Simulation summary

When an In atom (neighbours O at 2.05, 2.08, 2.08, 2.27 and 2.48 Å; nearest metal In at 3.17 Å; 4.04 Å from the defect) at an O vacancy (charge +1; the missing O was bonded to 2 In and 1 Zn; nearest metals In at 2.0 Å, In at 2.1 Å, Zn at 2.1 Å, Ga at 2.9 Å and Zn at 3.4 Å) in InGaZnO4 (amorphous, quench rate = 3 K/ps) is calculated with LAK on r2SCAN geometries (remark: not checked against measurements; a learned potential made the glass; the isotropic part lacks core polarization; this form is never the stable one in HSE06), the ¹¹⁵In hyperfine tensor average (A_xx + A_yy + A_zz)/3 is 121 MHz, the principal ¹¹⁵In hyperfine coupling constant of least magnitude is 117 MHz, the ¹¹⁵In A-tensor principal value (middle by absolute value) is 117 MHz and the A_max(¹¹⁵In) (hyperfine principal value of largest magnitude) is 129 MHz.